Simulation summary

We ran DFT-PBE on ZrTiSe4 (Pmmn) (remark: doubtful: the gap is so narrow that the bands may be crossed or inverted) and found that its theoretical band gap E_g is 0.12 eV.
We ran DFT-PBEsol on monoclinic Mg5ZnS5Se (P2) and found that its direction-averaged hole mass m_h (harmonic mean) is 0.582 m_0.